Calculated properties

Ca2PtO4 [Cmmm]; PBE0-1/3; theoretical electronic band gap 4.75 eV
SrCaFeH6 [F-43m]; MACE-MPA-0 (machine-learned potential); formation energy from the elements -0.57 eV per atom
Sr2Co2In [Immm], spins alternating (001) planes; DFT-PBEsol; total magnetic moment per atom 0.00 μ_B/atom
In2GaAlSe4 [I-4]; WC; theoretical direct gap E_g,dir 1.650 eV
Ta2Mn3Al [Cmmm]; SCAN+rVV10; DOS within ~0.2 eV of E_F 0.461 states/eV per atom; spin polarization around the Fermi energy -81.29 %; maximum local spin moment 1.037 μ_B
Mn2AlZn [P4/mmm]; DFT-PBEsol; elastic tensor component C12 90.59 GPa; elastic tensor component C13 112.6 GPa; elastic tensor component C33 171.2 GPa; elastic tensor component C44 127.2 GPa; maximum local spin moment 2.589 μ_B; Poisson's ratio (Voigt–Reuss–Hill average) 0.255
LiBaSbICl5 [P1]; TASK (remark: doubtful); directional harmonic mean hole mass ⟨1/m_h*⟩⁻¹ 1.940 m0
C6H2Cl2O4 [P21/c], at 3 GPa; PET-OMat-S+D3(BJ) (machine-learned potential); frequency of the lowest Γ-point optical mode (negative values denote imaginary frequencies) 78.88 cm^-1
AuIn [Pnma], +3.6% uniaxial strain along [100]; DFT-PBEsol; DOS within ~0.2 eV of E_F 0.309 states/eV per atom; applied uniaxial stress (σ > 0 for tension) 0.345 GPa
Mo2VSi2 [P4/mbm]; revTPSS; theoretical electronic band gap 0.00 eV
pyrochlore Lu2Pt2O7, -3.6% biaxial strain in the (111) plane; DFT-PBEsol (remark: doubtful: two programs disagree under PBEsol); 589 nm reflectivity 26.27 %
MoVS3Se [Pm], on the lattice of HfVS3Se; r²SCAN+rVV10; DOS within ~0.2 eV of E_F 0.597 states/eV per atom
WMoC [Pca21], -1.6% uniaxial strain along [001]; MACE-MPA-0 (machine-learned potential); volume 12.5 Å³ per atom
SrCu2O2 [I41/amd], +1% biaxial strain in the (100) plane; hybrid DFT (HSE06); theoretical electronic band gap 3.24 eV; vs lab value: unstrained SrCu2O2 (tetragonal, I41/amd): band gap = 3.3 eV (direct)
CrPt4Au3 [I4/mmm]; DFT-PBEsol; theoretical electronic band gap 0.00 eV
W2CoNiAl4 [P4mm]; PET-OMat-S (machine-learned potential) (remark: without LO-TO splitting); top zone-centre optical mode 359 cm^-1
Pb4SSe2Te [C2/m]; PET-OMAD-S (machine-learned potential); volume 28.9 Å³ per atom
UAuSb2 [P4/nmm], +3% biaxial strain in the (001) plane, other dimensions held; DFT-PBEsol; DOS within ~0.4 eV of E_F 1.739 states/eV per atom; average of the two in-plane principal stresses (tension taken as positive) 5.529 GPa
TaNb3As2P2 [C2], +4.5% biaxial strain in the (001) plane, other dimensions held; PET-OMat-S (machine-learned potential); E(ε) − E(0) 80.91 meV per atom; average of the two in-plane principal stresses (tension taken as positive) 15.15 GPa
silicon ditelluride (SiTe2) [Pa-3], +0.8% uniaxial strain along [111]; DFT-PBEsol; DOS within ~0.4 eV of E_F 0.561 states/eV per atom
WPt6Zn [P4/mmm]; DFT (r2SCAN); lattice parameter along the a axis 3.932 angstrom; lattice parameter c 7.810 angstrom; crystal density 19.52 g/cm3; ⟨d_NN⟩ 2.751 angstrom
InCu2SnBi [C2/m], on the lattice of InAu2SnBi; DFT (r2SCAN); theoretical electronic band gap 0.00 eV
SnP2O6F2 [P-3]; r²SCAN+D3(BJ); volume 13.1 Å³ per atom
Ti3MoCo2Si3 [Amm2]; MACE-MPA-0 (machine-learned potential) (remark: without LO-TO splitting); top zone-centre optical mode 405 cm^-1